Calculated properties

crystal & space group & system & functional & remark & ²⁹Si isotropic hyperfine coupling constant [MHz] & ²⁹Si anisotropic hyperfine parameter b (with A∥ = a + 2b) [MHz] \\
\hline
sinoite (Si₂N₂O) & - & F_O-O_N associate, charge +1, spin 1/2, about C1 symmetry, nucleus: Si with 2 N at 1.71 Å and 1 O at 1.86 Å, with the most spin & r²SCAN on HSE06 geometries & this charge is never the stable one; the isotropic part lacks core polarization & -1390 & -57.6 \\
diamond cubic Si & Fd-3m & C on Si's site next to In on Si's site, charge 0, spin 1/2, about Cs symmetry, nucleus: Si with 4 Si at 2.34 to 2.36 Å, 2.34 Å from the atom with the most spin, mean of 2 alike & HSE06 & the cell is far too small for this state; the isotropic part lacks core polarization & -1.49 & -4.37 \\
ZB GaAs & - & Ga_As-Si_As associate, charge +1, spin 1, about Cs symmetry, nucleus: Si with 4 Ga at 2.36 to 2.45 Å, part of the defect, 4.05 Å from the atom with the most spin & r²SCAN on HSE06 geometries & the ground state is unsure; the isotropic part lacks core polarization & -0.58 & 0.70 \\
4H-SiC & - & B_C-P_C associate, 4H polytype, charge +1, spin 1/2, on the quasi-cubic site of C and the quasi-cubic site of C, about C1 symmetry, nucleus: Si with 3 C at 1.88 to 1.89 Å and 1 B at 1.94 Å, 1.94 Å from the atom with the most spin, mean of 2 alike & PBEsol on HSE06 geometries & the isotropic part lacks core polarization & 10.9 & 0.31 \\